Simulation summary

Compound, System, Functional, Remark, Result
an O vacancy near the interface of amorphous La2O3 on amorphous HfO2, "4.1 Å into the amorphous HfO2 from interface 2, at a site bonded to 3 Hf", DFT-HSE06, one site in one model; this method missed its lab check, vertical CTL (+1 → 0) referenced to the VBM of a-La2O3 4.05 eV; reorganisation energy released in charge state 0 after vertical charge transition from +1 0.91 eV; vertical CTL (0 → +1) referenced to the VBM of a-La2O3 2.17 eV; reorganisation energy released in charge state +1 after vertical charge transition from 0 0.97 eV; ΔQ (+1/0) 4.3 amu^½ Å
"near-interfacial V_O in an amorphous La2O3/SiO2 bilayer, both layers amorphous", "3.3 Å into the amorphous SiO2 from interface 1, at a site bonded to 2 Si", DFT-HSE06, one site in one model; a metastable level; this method missed its lab check; includes rebonding, vertical CTL (+2 → +1) referenced to the VBM of a-La2O3 4.05 eV; reorganisation energy released in charge state +1 after vertical charge transition from +2 2.93 eV; ΔQ (+2/+1) 5.5 amu^½ Å